Calculated properties

We ran r²SCAN+D3(BJ) on the (001) CsBH4 surface in F-43m (14.4-Å-thick slab) and found that its E_vac − E_CBM is 0.8 eV.

We ran MS1 on the (110) surface of Cs3Au2Br in P4/mmm (8.9 Å film) and found that its specific surface energy is 0.1 J/m².